When As1 Ge1 In1 Se1 (R3m) is calculated with HSE06, the computed minimum vertical gap between the valence and conduction bands is 1.05 eV. When Cu3 I2 In1 Te2 (P-4m2) is calculated with r²SCAN, the computed minimum vertical gap between the valence and conduction bands is 0.74 eV. We ran HSE06 on K1 La3 Se6 Tl2 (P-3m1) and found that its computed minimum vertical gap between the valence and conduction bands is 2.92 eV. When TlAlO3 (Pnma) is calculated with HSE06, the computed minimum vertical gap between the valence and conduction bands is 2.06 eV.